Simulation summary

When Tb2RuAl3 (space group R-3m, #166) is calculated with DFT (PBE), the heat of formation is -0.55 eV atom⁻¹.